Computed values

Formula  Symmetry  Theory  v_t (polycrystal) [km/s]  θ_D^el [K]
monoclinic ordered Si0.25Ge0.75N  Pm  PET-OMat-S (machine-learned potential)  4.121  560.2
Ga2AlP2Sb  Cm  DFT (LDA)  3.166  371.9
monoclinic ordered AgInZrTe0.5Se2.5  Pm  DFT-PBEsol  1.702  193.1
TiHfGaAl  Pmmm  DFT-PBEsol  2.924  378.7
monoclinic Cu2CdSiSTeSe2  Cm  PET-OMat-S (machine-learned potential)  2.130  248.5
triclinic GePb2SiC3Sn  P1  PET-OMat-S (machine-learned potential)  2.710  337.5
orthorhombic Y2AgGe  Amm2  DFT-HSE06  2.728  311.0
monoclinic AgHg2InTe3Se  Cm  DFT-PBEsol  1.423  149.8
BaSrAlTaO6  F-43m  DFT-PBEsol  3.911  561.9
SrScAl2  Amm2  DFT-HSE06  3.262  364.2
orthorhombic ordered Sr0.5Ca0.5Rh2Sn2  Cmmm  PET-MAD-S 1.6 (machine-learned potential)  2.020  239.4
monoclinic Ir2BiSbP2  P21  PET-OMat-S (machine-learned potential)  2.707  332.0
orthorhombic ordered BaMg0.5Cd0.5ZnAu2  C222  MACE-MPA-0 (machine-learned potential)  1.361  155.9
HfNb5Pd2  Immm  DFT-PBEsol  2.220  289.3
orthorhombic ordered Mg0.4Cd0.4Zn0.2Se  Imm2  DFT-HSE06  2.020  225.9
monoclinic AgBO2  C2/c  rVV10  2.248  324.6